When tetragonal copper mercury tin oxide Cu32Hg15SnO64 (I-4, no. 82) is calculated with r²SCAN+U, the enthalpy of formation is -0.6 eV atom⁻¹.
We ran r²SCAN+rVV10 on Ba4Hf3TiO12 (Im-3m) and found that its enthalpy of formation is -3.7 eV atom⁻¹.
We ran r²SCAN on VFe64Si63 (Pm-3m) and found that its enthalpy of formation is -0.3 eV atom⁻¹.
We ran HSE06 on tetragonal CdGeNa2S4 (I-4, no. 82) and found that its enthalpy of formation is -0.9 eV atom⁻¹.
When NaTi2O4 (Pnma) is calculated with r²SCAN, the enthalpy of formation is -3.0 eV atom⁻¹.
When monoclinic C2Hf3O (C2/m, no. 12) is calculated with r²SCAN+rVV10, the enthalpy of formation is -1.7 eV atom⁻¹.
We ran r²SCAN on hexagonal Ag6ZnAl intermetallic (P-6m2, no. 187) and found that its enthalpy of formation is 0.0 eV atom⁻¹.
When orthorhombic SrLa4Pt4 intermetallic (Pnma, no. 62) is calculated with r²SCAN, the enthalpy of formation is -1.1 eV atom⁻¹.
When orthorhombic cesium copper selenide CsCuSe4 (P212121, no. 19) is calculated with r²SCAN+rVV10, the enthalpy of formation is -0.5 eV atom⁻¹.
When tetragonal BaCu2GeS4 (I-42m, no. 121) is calculated with r²SCAN, the enthalpy of formation is -0.9 eV atom⁻¹.
When CrTa2O6 (P42/mnm) is calculated with r²SCAN+rVV10, the enthalpy of formation is -2.9 eV atom⁻¹.
When Zn16Nb7SbN24 (Pm) is calculated with r²SCANh, the enthalpy of formation is -0.6 eV atom⁻¹.